1. Ag4Zn2SnSiO8 [P1], -0.8% biaxial strain in the (100) plane: MACE-MPA-0 (machine-learned potential) energy relative to the unstrained structure 0.541 meV per atom, average in-plane stress (σ<sub>xx</sub> + σ<sub>yy</sub>)/2 (tensile > 0) -0.721 GPa
2. TiPdAu<sub>6</sub> [C2/m, monoclinic], +2% uniaxial strain along [100]: SevenNet-0 (machine-learned potential) energy relative to the unstrained structure 0.957 meV per atom, axial stress under uniaxial loading (tensile positive) 0.873 GPa
3. TaP [I41md], +2% uniaxial strain along [001], other dimensions held: PET-OMAD-S+D3(BJ) (machine-learned potential) energy relative to the unstrained structure 5.122 meV per atom, axial stress under uniaxial loading (tensile positive) 5.415 GPa
4. BaZrAs<sub>2</sub> [P6<sub>3</sub>/mmc, hexagonal], +1% biaxial strain in the (10-10) plane: PET-MAD-S 1.6 (machine-learned potential) energy relative to the unstrained structure 2.330 meV per atom, average in-plane stress (σ<sub>xx</sub> + σ<sub>yy</sub>)/2 (tensile > 0) 1.334 GPa
5. C14H12N2O4 [P-1], -1.6% biaxial strain in the (001) plane: r²SCAN+D3(BJ) energy relative to the unstrained structure 0.214 meV per atom, average in-plane stress (σ<sub>xx</sub> + σ<sub>yy</sub>)/2 (tensile > 0) -0.223 GPa
6. KLaSn<sub>2</sub>O<sub>6</sub> [P4/mmm, tetragonal], -2.4% uniaxial strain along [100]: DFT (r2SCAN) energy relative to the unstrained structure 7.284 meV per atom, axial stress under uniaxial loading (tensile positive) -7.123 GPa
7. ordered Ga<sub>0.25</sub>Al<sub>0.75</sub>As [R3m, rhombohedral], -2% biaxial strain in the (0001) plane: CHGNet 0.3.0 (machine-learned potential) energy relative to the unstrained structure 3.071 meV per atom, average in-plane stress (σ<sub>xx</sub> + σ<sub>yy</sub>)/2 (tensile > 0) -0.859 GPa
8. Rh2O3(II)-type Fe<sub>2</sub>O<sub>3</sub>, -0.75% biaxial strain in the (100) plane: DFT (PBEsol) (remark: doubtful) energy relative to the unstrained structure 1.879 meV per atom, average in-plane stress (σ<sub>xx</sub> + σ<sub>yy</sub>)/2 (tensile > 0) -4.691 GPa